First-principles data

[r2SCAN+rVV10] bare α-Al2O3 (0001) substrate, surface O atom (bonded to 2 Al, and to B of the adsorbate; 0.5 Å above the adsorbate-free surface's top heavy atom; one of 2 alike) beside reacted BCl3 (split into BCl2 (on Al and O) and Cl (on Al)), coverage = 0.73/nm2 (remark: other products may be lower): shortest bond length O-Al = 1.86 Å, longest bond length O-Al = 2.04 Å, bond length O-B (to the adsorbate) = 1.40 Å